hydroxylated wurtzite ZnO(0001) (5.6 bridging OH/nm²), C atom (in C5H7O2; bonded to 3 H and C; one of 2 alike) of reacted acetylacetone (enol) (split into C5H7O2 (on Zn) and H (on O)), surface concentration Γ = 0.92 nm⁻² by r2SCAN ΔSCF on r2SCAN+rVV10 geometries (remark: not checked against measurements; the slab has an unscreened polarization field; other products may be lower) → C 1s binding energy shift relative to C bonded to 3 H and C in gas-phase Hacac (1.50 Å from its heavy neighbor) -1.91 eV, initial-state part of the C 1s shift (relative to C bonded to 3 H and C in gaseous Hacac, 1.50 Å from its heavy neighbour) -0.64 eV, final-state (screening) part of the C 1s shift (relative to C bonded to 3 H and C in gaseous Hacac, 1.50 Å from its heavy neighbour) -1.27 eV